[r2SCAN meta-GGA] Ag at the Σ3 (112)[1-10] CTB in BCC W, 1.36 solute atoms per nm² (remark: this method missed its lab check): strongest-binding-site segregation energy, relative to the most stable site in bulk W (negative if bound) = -0.55 eV